Calculated properties

* PdAgSb4 (space group P2_1/c): r2SCAN 4d-projected local density of states at the Fermi level per eV per palladium atom 0.23, 4d-projected local density of states at the Fermi level per eV per silver atom 0.13, 5s-projected local density of states at the Fermi level per eV per antimony atom 0.066, 5p-projected local density of states at the Fermi level per eV per antimony atom 0.55
* SrHfS3 (space group R3c): r2SCAN hole effective mass mh* in the (001) plane 0.90 m0, m*h,∥c 0.29 m0
* Ba2Cd(BO3)2 (space group C2/m): r2SCAN average QTAIM charge of Ba 1.62 e, average QTAIM charge of Cd 1.37 e, average QTAIM charge of B 2.39 e, average QTAIM charge of O -1.56 e
* Rb2Ba2US6 (space group C2/m): r²SCAN+rVV10 b-axis hole mass mh,b 1.3 m0, hole effective mass at 5° from the a* axis 2.1 m0, valence-band hole effective mass at an angle of 5° to c 5.7 m0